First-principles data

undercoordinated Ge atom (three bonds to Si, one dangling bond) near the boundary between SiO2 and the (001) surface of relaxed Si0.75Ge0.25, 0.6 Å into the Si0.75Ge0.25 from interface 2
functional: HSE06
remark: one site in one model; one charge is only metastable; this method failed its lab check on Si and SiC
+1/0 trap level above the Si0.75Ge0.25 valence band edge: -0.33 eV
(+1/0) charge transition level below the CBM of Si0.75Ge0.25: 1.34 eV
Fermi level above the amorphous SiO2 VBM at which charge states +1 and 0 have equal formation energy: 3.70 eV
EC − Et (+1/0, a-SiO2): 3.77 eV